- 4-atom Ni nanocluster on the CH3-capped Si(111) surface, one CH3 per top Si atom, most stable configuration found, no reaction with the surface: rev-vdW-DF2 (remark: the same calculation in r2SCAN+rVV10 missed its lab check; an atom lies within the surface; the lowest form lies wholly beneath the top layer; the flat form isn't level) cluster binding energy per atom vs. separated adatoms on the surface (positive = bound) 0.29 eV, energy per atom relative to the bulk metal 0.52 eV, fragmentation energy into adsorbed clusters of 2 and 2 atoms 0.98 eV
- α-gallium(III) oxide in R-3c, Si interstitial defect, +4 charge state, 1 × 10²⁰ defects per cm³, excluding scattering by free carriers, isotropic average: PBEsol (partly with r2SCAN force constants) + T-matrix and Boltzmann transport (remark: the same calculation in r2SCAN missed its lab check on dopants that give free carriers; the defect's scattering is probably a little low) suppression of the phonon thermal conductivity at 300 K 28 %, additional thermal resistivity at 300 K 25 m K/kW
- yttrium aluminum garnet (Y3Al5O12), Al-site Cu, Wyckoff 16a site, 6-fold coordinated by O, mean neighbour distance 1.92 Å: DD-RSH-CAM (remark: less sure for a partly filled d or f shell; the host's gap may be too wide; this method missed its lab check) (+/0) thermodynamic transition level above the valence band edge 1.37 eV, (+/0) thermodynamic transition level below the conduction band edge 6.71 eV, (0/-) thermodynamic transition level above the valence band edge 3.22 eV, (0/-) thermodynamic transition level below the conduction band edge 4.86 eV, (-/2-) thermodynamic transition level above the valence band edge 7.26 eV, (-/2-) thermodynamic transition level below the conduction band edge 0.82 eV
- a-InGaZnO4 with 6.9 surface OH sites per nm², band of the twist of CH2 bonded to C and N (mixed with the wag of CH2 bonded to C and N; the higher in wavenumber of 2 such; one mode per cell) at the reacting site before the step O-SiH2(NEt2)* + H2O → O-SiH2(OH)* + HNEt2 (earlier: SiH2(NEt2)2 binds at O-H and loses NEt2 as HNEt2), computational cell 1.2 nm² in area: DFT (PBEsol) (remark: not checked against measurements; one small patch, and a learned potential made the glass) infrared intensity per cell for polarization perpendicular to the surface 0.0 km/mol
- bare CaO(100) surface, reaction Ca* + SiF4(g) → [1 Si in Ca's place, with 2 F adsorbed]* + CaF2(g) at a top Ca atom (originally bonded to 5 O), periodic surface cell, 1.37 nm² in area: HSE06-D3(BJ)//r2SCAN+rVV10 (remark: not checked against measurements) ΔE of the conversion reaction 0.40 eV
- hexagonal boron nitride, N-site C complexed with B on the N site, at the measured lattice, charge -1, atom: B with 3 B at 1.57 to 1.60 Å, part of the defect: HSE06 ΔSCF on r2SCAN geometries (remark: such values missed their lab check, which had only other elements) B 1s binding energy shift with respect to the pristine bulk -5.53 eV
- Sc-doped ZnO (P63mc, 1.39% of Zn sites substituted, 5.9×10²⁰ cm⁻³), neutral dopants on a regular lattice, r2SCAN cell of the dopant-free crystal, SOC off: TASK on r2SCAN geometries (remark: not checked against measurements) ratio of free-electron concentration to dopant concentration 1
- cadmium telluride (CdTe), Cd-site Sb, μ_tot(q = +1) = 0 μB, μ_tot(q = 0) = 1 μB: HISS (remark: one vibration describes it poorly; from an extrapolated curve; such barriers missed their lab check, and real ones can be far lower) Marcus barrier height for electron trapping at the defect with charge +1 0.06 eV
- GaN capped with SiO2 on its polar surfaces, Ga atom (bonded to 2 N at 2.14 to 2.17 Å with an angle of 96°; 2.3 Å from the defect's centre; 0.2 Å into the GaN from the interface at the Ga face (0001) of GaN) at an N vacancy (charge -1; 1.3 Å into the GaN from the interface at the Ga face (0001) of GaN) in a stack: r2SCAN ΔSCF on HSE06 geometries (remark: atoms' shifts narrowly missed their lab check; one small model of the interface; atoms move off their sites) Ga 2p core-level shift (CLS) from the mean binding energy inside the GaN in the absence of the defect -1.29 eV
- am-In2O3, O atom (of those within 4 Å) whose 1s level changes most at an O vacancy (charge +2): r2SCAN with half a core hole (remark: such values missed their lab check; a learned potential made the glass; some sites aren't minima in HSE06; some sites include a lasting rearrangement of the glass) center of gravity of the O K-edge absorption from 528 to 548 eV (mean of 29 sites, 1 eV broadening, energy scale calibrated to the measured ZnO peak) 538.21 eV, lowest O K-edge XAS centroid among 29 sites (528–548 eV window, 1 eV broadening, aligned to the experimental peak of ZnO) 537.69 eV, center of gravity of the O K-edge absorption spectrum between 528 and 548 eV (broadened by 1 eV, calibrated against the measured peak of ZnO, highest of 29 sites) 538.78 eV, 1-standard-deviation spread in the center of gravity of the O K-edge absorption spectrum over 29 sites 0.25 eV, centre of gravity of the oxygen K-edge absorption spectrum over 528–548 eV, with 1 eV broadening and calibration to the measured peak of ZnO, averaged across the 17 sites with 3 In as bonded neighbours 538.27 eV, centre of gravity of the oxygen K-edge absorption spectrum over 528–548 eV, with 1 eV broadening and calibration to the measured peak of ZnO, averaged across the 11 sites with 4 In as bonded neighbours 538.12 eV
- a-In-Zn-O (cation ratio In:Zn = 1:5), O atom (of a hydroxyl; neighbours Zn at 1.97 Å (which has 4 O), Zn at 2.01 Å (4 O), Zn at 2.06 Å (4 O); H at 1.006 Å; 1.01 Å from the defect) at interstitial H (charge +1; as a hydroxyl; nearest metals Zn at 2.2 Å, Zn at 2.3 Å, Zn at 2.4 Å, Zn at 2.5 Å and Zn at 2.6 Å): LAK on r2SCAN geometries (remark: such values missed their lab check; a learned potential made the glass) C_Q(¹⁷O) -3.53 MHz, η (EFG) 0.43
- clean hexagonal La2O3(0001), Cl atom (bonded to Mo, and to La of the surface) of intact adsorbed MoO2Cl2, 0.83 nm⁻² coverage: r2SCAN+rVV10 chlorine–molybdenum bond length 2.45 Å, Cl–La bond length to the surface 2.98 Å, vertical distance above the highest heavy atom of the adsorbate-free surface 2.3 Å
- iridium dioxide (IrO2) in P4_2/mnm, rutile-type structure, shear on (110) along [001], other stresses relaxed: r2SCAN meta-GGA normal strain εn across the shear plane at γ = 1.4% 0.0 %, normal strain εn across the shear plane at γ = 3.5% 0.0 %, normal strain εn across the shear plane at γ = 7% 0.1 %, normal strain εn across the shear plane at γ = 10.5% 0.2 %, normal strain εn across the shear plane at γ = 14% 0.3 %, normal strain εn across the shear plane at γ = 17.5% 0.6 %
- V_O migration along the (210) twin boundary of monoclinic HfO2, defect charge +2: HSE06 hybrid DFT (remark: the same calculation in r2SCAN missed its lab check; no finite-size charge correction; the two grains differ in potential) energy barrier to migration along [001] 1.02 eV, in-plane diffusion barrier normal to [001] 1.83 eV, lowest-direction migration energy relative to bulk 0.18 eV
- cyclo[C(CH2CH3)(O)CHCHCHCH]_ads → cyclo[C(CH2CH3)(O)CHCCHCH]_ads + H_ads at the iridium (100) surface: harmonic transition-state theory on RPBE//rev-vdW-DF2 base-10 logarithm of the forward reaction rate constant in s⁻¹ at 200 °C 4.7, base-10 logarithm of the forward reaction rate constant in s⁻¹ at 300 °C 6.2, base-10 logarithm of the forward reaction rate constant in s⁻¹ at 400 °C 7.3, log10 of the reverse rate constant in s⁻¹ at 300 °C, per site at unit coverages 8.1
- gaseous SnH2(py), name: dihydrido(pyridine)tin: G0W0@ωB97X-D3(BJ)//ωB97X-D3(BJ) BE of occupied level 1 (levels counted from the highest, degeneracies grouped) 7.4 eV
- divanadium nitride (V2N) in P-31m, N-site Cd, lowest-energy inequivalent site: optB86b-vdW on r2SCAN geometries (remark: not checked against measurements) defect formation energy of dissolved Cd, chemical potentials set by bulk Cd and N2 9.46 eV
- a-In-Ga-O (cation ratio In:Ga = 2:1), In atom (bonded to 4 O; 3.42 Å from the defect) at an O vacancy holding one H (charge +1; as H on metal; the missing O was bonded to 4 In; nearest metals In at 2.1 Å, In at 2.1 Å, In at 2.4 Å, In at 2.5 Å and Ga at 3.4 Å): r2SCAN meta-GGA (remark: not checked against measurements; a learned potential made the glass; without the cell's charged background, about 0.2 eV higher per unit of positive charge; with the core hole its sign may differ) In 1s BE shift (initial state only) vs. mean In BE of the defect-free film 0.17 eV, In 1s binding energy shift in the initial-state approximation, relative to the same atom without the defect 0.01 eV
- β-Si3N4(0001) (6.0 NH2/nm², 6.0 NH/nm²), C atom (in a molecule with no bond to the surface; bonded to 2 H and 2 C) of intact adsorbed (3-aminopropyl)triethoxysilane, 0.67 nm⁻² coverage: PBEsol ΔSCF on r2SCAN+rVV10 geometries (remark: not checked against measurements) core-level C 1s binding-energy shift (relative to C bonded to 2 H and 2 C in gaseous APTES) -0.89 eV
- Re_5 cluster on the clean RuAl(110) surface, no reaction with the surface: RPBE (remark: the same calculation in r2SCAN+rVV10 missed its lab check) energy change on going from the flat-lying to the heaped or upright form 0.04 eV
- wurtzite Al0.75Sc0.25N alloyed with Zn and Ti at 8.33% and 8.33% of the cation sites, respectively, unstressed, one Al28Sc12Ti4Zn4N48 SQS, +P to −P along the lowest unconstrained path located, 48 f.u. switched: DFT (PBEsol) (remark: not checked against measurements) ferroelectric switching barrier 60.0 meV per formula unit
- Ca,Nb-codoped polar orthorhombic HfO2 (Pca2₁) with 6.25% Ca and 12.5% Nb on the cation sites, zero external stress, one special quasi-random Hf26Nb4Ca2O64 cell, domain-wall-free switching with interchange of the spacer and polar layers: DFT-LDA (remark: not checked against measurements; the band's highest image may be no saddle; another path to the same state is lower) ferroelectric switching barrier 110.1 meV per formula unit
- the gas-phase protolysis WBr2F3 + HF → WBrF4 + HBr: transition-state theory with Eckart tunneling on CCSD(T)//ωB97X-D3(BJ) (remark: the same calculation in ωB97M-V missed its lab check on rates; overstated, as the saddle lies below the reactants; strong spin-orbit coupling is left out; its basis overbinds saddles with such heavy atoms, so the barrier is probably too low) log₁₀ of the rate coefficient in cm³ molecule⁻¹ s⁻¹ at 100 °C in the high-pressure limit -12.7, log₁₀ of the rate coefficient in cm³ molecule⁻¹ s⁻¹ at 200 °C in the high-pressure limit -12.9, log₁₀ of the rate coefficient in cm³ molecule⁻¹ s⁻¹ at 300 °C in the high-pressure limit -13.0, log₁₀ of the rate coefficient in cm³ molecule⁻¹ s⁻¹ at 400 °C in the high-pressure limit -13.0
- SiHCH3* → SiCH3* + H* on the Ni/Si-terminated NiSi(010) surface (lattice parameters b < a < c): r2SCAN+rVV10//rev-vdW-DF2 (remark: not checked against measurements) reaction energy E_rxn, non-interacting separate adsorbates -0.15 eV